Simulation summary

Q: What does r²SCAN+U give for BaFe2Nb2O9 (space group Fmm2)?
A: The hole effective mass along [100] is 1.9 m_0 and the c-axis hole effective mass is 2.0 m_0.

Task: estimate the r²SCAN+rVV10 result for C7H5N5O3 (space group Pnma).
Answer: c-axis hole effective mass 5.4 m_0, hole mass along the b-axis 6.9 m_0 and hole effective mass along [100] 15 m_0

Q: What does r2SCAN give for Na3Y2ScO6 (space group C2/m)?
A: The hole mass along the b-axis is 2.8 m_0, the hole effective mass along [100] is 2.8 m_0 and the hole effective mass perpendicular to the ab plane is 3.7 m_0.

Q: What does r2SCAN give for apatite-type Pb5(AsO4)3Cl?
A: The ab-plane hole mass is 2.0 m_0 and the c-axis hole effective mass is 1.3 m_0.

Task: estimate the r2SCAN result for MnCr2Se4 (space group C2/m).
Answer: hole effective mass at 9° from the normal to the ab plane 0.52 m_0, hole mass along the b-axis 0.60 m_0 and hole effective mass at 9° from the a axis 1.9 m_0

Q: What does r²SCAN+rVV10 give for LiMnP2S6 (space group C2)?
A: The hole mass along the b-axis is 1.3 m_0, the hole effective mass at 5° from the normal to the ab plane is 1.7 m_0 and the hole effective mass at 5° from the a axis is 4.5 m_0.

Q: What does r²SCAN+rVV10 give for CdSnSBr2 (space group Cmcm)?
A: The c-axis hole effective mass is 1.5 m_0, the hole effective mass along [100] is 1.9 m_0 and the hole mass along the b-axis is 2.5 m_0.

Q: What does r²SCAN+rVV10 give for TlAuBr2Cl2 (space group C2/c)?
A: The hole mass along the b-axis is 1.9 m_0, the hole band mass in a direction inclined at 19° to [001] is 3.8 m_0 and the mh* (19° from a*) is 6.8 m_0.

Q: What does r2SCAN give for Sr3NbN3 (space group P63/m)?
A: The ab-plane hole mass is 38 m_0 and the c-axis hole effective mass is 0.45 m_0.

Q: What does r²SCAN+rVV10 give for Cs4USe5 (space group I4)?
A: The ab-plane hole mass is 4.3 m_0 and the c-axis hole effective mass is 12 m_0.

Task: estimate the r²SCAN+rVV10 result for In4AsP3 (space group Amm2).
Answer: hole effective mass along [100] 0.32 m_0, c-axis hole effective mass 0.48 m_0 and hole mass along the b-axis 0.72 m_0

Q: What does r²SCAN+rVV10 give for C13H14N3O4P (space group C2)?
A: The c-axis hole effective mass is 9.0 m_0.

Q: What does r²SCAN+U give for Rb2UCl5F (space group Cm)?
A: The hole mass along the b-axis is 15 m_0 and the mh* (5° from a*) is 42 m_0.

Task: estimate the r²SCAN+rVV10 result for C24H30O18P6Tb2 (space group P-1).
Answer: hole effective mass at 3° from the b axis 2.1 m_0, hole effective mass at 19° from the normal to the ab plane 30 m_0 and hole mass along an axis tilted 27° from [1−11] 40 m_0

Task: estimate the r²SCAN+rVV10 result for SnTcBr6 (space group C2/m).
Answer: hole mass along an axis tilted 8° from [10−1] 0.20 m_0, hole mass along an axis tilted 7° from [101] 1.0 m_0 and hole mass along the b-axis 11 m_0

Task: estimate the r²SCAN+rVV10 result for Tl2In2TeSe3 (space group Fmm2).
Answer: hole mass along the b-axis 0.22 m_0, c-axis hole effective mass 0.61 m_0 and hole effective mass along [100] 1.6 m_0